Ge-I, substitutional Hg dopant, at the experimental lattice parameters, charge state -2 / r2SCAN meta-GGA (remark: such values missed their lab check; one k-point can split like atoms by about 0.3 eV) / initial-state ΔE_B(Ge 2p) w.r.t. perfect crystal (avg. of 3 atoms at r = 2.5 Å from defect center, lower-valued of 2 site types at this r): -1.01 eV / initial-state ΔE_B(Ge 2p) w.r.t. perfect crystal (one atom at r = 2.5 Å from defect center, higher-valued of 2 site types at this r): -0.95 eV / Ge 2p binding-energy shift from the defect-free crystal in the initial-state approximation (average of 11 atoms 4.0 Å from the defect center): -0.49 eV
zinc blende SiGe, B dopant on a Si site, -1 charge state in the ordered alloy / r2SCAN meta-GGA (remark: such values missed their lab check; metastable, as the same atoms form a lower defect; one k-point can split like atoms by about 0.3 eV) / Ge 2p binding-energy shift from the defect-free crystal in the initial-state approximation (average of 4 atoms 2.1 Å from the defect center): -0.34 eV
rutile GeO2, complex formed by a Ge vacancy and H at an interstitial site, net charge -3 e / r2SCAN meta-GGA (remark: such values missed their lab check) / initial-state Ge 2p core-level shift ΔE_B with respect to the perfect crystal for the atom at 3.3 Å from the defect centre: -1.09 eV / initial-state Ge 2p core-level shift ΔE_B with respect to the perfect crystal for the atom at 3.7 Å from the defect centre: -1.11 eV / initial-state Ge 2p core-level shift ΔE_B with respect to the perfect crystal for the atom at 3.9 Å from the defect centre: -1.17 eV